1. Cs2Pb2ClBr5 [Fmm2], -2.4% equibiaxial strain in (010), other strain components zero: SevenNet-l3i5 (machine-learned potential) energy relative to the unstrained cell 5.893 meV/atom, mean in-plane stress, positive in tension -1.019 GPa
2. Ga3AlN4 [P3m1], -0.5% biaxial strain in the (10-10) plane: GFN1-xTB (tight binding) energy relative to the unstrained cell 0.390 meV/atom, mean in-plane stress, positive in tension -0.996 GPa